Task: estimate the r²SCAN+rVV10 result for C<sub>6</sub>H<sub>10</sub> (space group P-1).
Answer: NN C–H separation 1.09 Å

Task: estimate the DFT-r2SCAN result for Sc4CoRu2In (space group R-3m).
Answer: NN Sc–Co separation 2.65 Å, NN Sc–Ru separation 2.73 Å and NN Sc–In separation 2.90 Å